DFT results

Zn7Be5P8 (P-4m2) | an optimally tuned hybrid with r2SCAN's spin-orbit coupling | calculated band gap: 1.55 eV
SrGe2As2 (P42mc) | r2SCAN | density: 5.01 g/cm³ | energy above competing phases: 32 meV/atom | cohesive energy: 3.62 eV/atom
Bi(01-12)/1L Bi2Se3 junction | r2SCAN+rVV10 | unrelaxed work of separation: 0.351 J/m² | spacing: 3.27 Å | work function of the contact: 4.13 eV | change of vacuum level on adding the sheet: 0.539 eV
film of Ti2O3(11-20) (R-3c) on La4O4Se3(010) (Amm2) | r2SCAN+rVV10 (remark: this method failed a lab check: work of separation) | work of separation: 1.41 J/m²
film of YZn(100) (Pm-3m) on SrTiO3(100) (Pm-3m) | r2SCAN+rVV10 | shortest distance across: 2.34 Å | interface dipole: -0.674 eV
L12 Pt3In (Pm-3m), partner: SrTiO3(001) | r2SCAN+rVV10 with HSE06's edges | Schottky barrier for electrons against SrTiO3(001) by r2SCAN+rVV10 with HSE06's edges: 0.86 eV | Schottky barrier for holes against SrTiO3(001) by r2SCAN+rVV10 with HSE06's edges: 2.49 eV
P213 RuSi(100) on Fddd RuAl2(111) | r2SCAN+rVV10 with HSE06 band edges | valence offset (film less substrate): -0.554 eV | conduction offset (film less substrate): -0.452 eV
Fm-3m LiF(100) on Fm-3m KI(110) | r2SCAN+rVV10 with HSE06 band edges | valence offset (film less substrate): -3.43 eV | conduction offset (film less substrate): 3.71 eV
anti-NiAs-type NbN, partner: Zn(0001) | r2SCAN+rVV10 | work of adhesion to Zn(0001) by r2SCAN+rVV10: 2.35 J/m² | wetting ratio with Zn(0001) by r2SCAN+rVV10: 1.98 | energy of the interface with Zn(0001) by r2SCAN+rVV10: 1.06 J/m²
film of Cu(111) (Fm-3m) on GaSb(111)B (F-43m), coincidence cell 3 | r2SCAN+rVV10 (remark: this method failed a lab check: work of separation) | work of separation: 1.77 J/m²
Pnma Ru4Si3(001) on R3m InSe(0001) | r2SCAN+rVV10 | shortest distance across: 2.60 Å | interface dipole: 0.104 eV
film of Al(111) (Fm-3m) on CuI(11-20) (P63mc) | r2SCAN+rVV10 | shortest distance across: 2.46 Å | interface dipole: -0.285 eV
Al2NiDy (Cmcm) | r2SCAN (remark: 4f levels left out) | calculated band gap: 0.00 eV
MgCl2(0001) (P-3m1) on a BeSe(110) (F-43m) substrate | r2SCAN+rVV10 with HSE06 band edges | valence offset (film less substrate): -2.57 eV | conduction offset (film less substrate): 1.09 eV
Fm-3m CaO(100) on Immm Rb2PtS2(001) | r2SCAN+rVV10 | work of separation: 0.333 J/m² | shortest distance across: 2.75 Å | interface dipole: 1.26 eV
Ti2Zr2ZnCdCa2O12 (P42) | r2SCAN | bulk modulus: 191 GPa
IrSi on Ge(001) | r2SCAN with HSE06 band edges | electron barrier: 0.592 eV | hole barrier: 0.0610 eV
film of TaON(100) (P21/c) on ZrO2(100) (Pca21) | r2SCAN+rVV10 | work of separation: 3.05 J/m² | shortest distance across: 2.03 Å | interface dipole: 0.692 eV
AlTa3C2 (P63/mmc) | r2SCAN | calculated band gap: 0.00 eV
CaSe(100) (Fm-3m) on an AgGaS2(101) (I-42d) substrate | r2SCAN+rVV10 with HSE06 band edges | valence offset (film less substrate): 0.104 eV | conduction offset (film less substrate): 0.679 eV
P4/nmm BiOCl(001) on Pa-3 MgSe2(100) | r2SCAN+rVV10 | work of separation: 0.223 J/m² | shortest distance across: 2.83 Å | interface dipole: -0.318 eV
SrSi/Si(111) interface | r2SCAN with HSE06 band edges | electron barrier: 0.682 eV | hole barrier: 0.437 eV
film of Ba3MgNb2O9(0001) (P-3m1) on BiO2(100) (C2/c) | r2SCAN+rVV10 | work of separation: 1.49 J/m² | shortest distance across: 1.93 Å | interface dipole: -1.26 eV
film of Li2CN2(101) (I4/mmm) on InSe(0001) (P63/mmc) | r2SCAN+rVV10 | work of separation: 0.247 J/m² | shortest distance across: 2.74 Å | interface dipole: -0.0562 eV